Calculated properties

PdInSb (P4/nmm) by r²SCAN -> mean atomic volume 22.7 Å3/atom
rhodium(III) bromide (C2/m), pressure: 4 GPa by PET-MAD-S 1.6+D3(BJ) (machine-learned potential) (remark: without LO-TO splitting) -> maximum zone-center phonon frequency (no LO-TO splitting) 262 cm-1
In₂WO₆ (P-31m) by r²SCAN (remark: doubtful) -> hole effective mass m_h* harmonically averaged over directions 1.259 m_e
C₃Si₂ (I4₁/amd) by GFN1-xTB (tight binding) -> mean atomic volume 9.8 Å3/atom
TaAsSe (Pbcm) by SevenNet-0 (machine-learned potential) -> Hill shear modulus 23.60 GPa, E_VRH 65.88 GPa, ν_VRH 0.396, polycrystalline longitudinal elastic wave velocity v_l 3.760 km/s, transverse sound velocity v_t of the polycrystalline aggregate 1.560 km/s, elastic Debye temperature θ_D 196.6 K
Sb3GaS3Se3 (R3), on the lattice of In3GaS3Se3 by HSE12s -> computed electronic band gap 1.21 eV
BaNiSn₃ (I4mm) by HSE -> mean atomic volume 25.4 Å3/atom
HfV₂N (P4/nmm) by GGA-PBEsol (remark: without LO-TO splitting) -> maximum zone-center phonon frequency (no LO-TO splitting) 547 cm-1
Be₂Mg₂STe₃ (Pmm2) by HISS -> electron effective mass m* 0.38 m_e
NbPd₂ (Immm), biaxial ε_∥ = -3%, (100) plane by r²SCAN (remark: without LO-TO splitting) -> maximum zone-center phonon frequency (no LO-TO splitting) 221 cm-1
ZrMoS₄ (Cm) by DFT-LDA -> mean density of states in a window of roughly ±0.2 eV centred on E_F 0.552 states/eV per atom
K₂NaH₂F (Cm), biaxial ε_∥ = +1.2%, (001) plane by GW (G₀W₀@r²SCAN) -> computed lowest direct band-gap energy E_dir 6.357 eV